Simulation summary

* LaCo2Zn2 (space group C2/m): r2SCAN calculated electronic band gap 0.00 eV